scalar-relativistic LDA predicts that a single gas-phase pair of neutral La and Re atoms (lowest-energy state found, classical scattering from the repulsive branch, as a function of c.m. collision energy) (remark: not checked against measurements) has a momentum-transfer cross section (at 100 eV) of 5.29 Å², a momentum-transfer cross section (at 300 eV) of 3.65 Å², a momentum-transfer cross section (at 1000 eV) of 2.18 Å² and a momentum-transfer cross section (at 3000 eV) of 1.24 Å².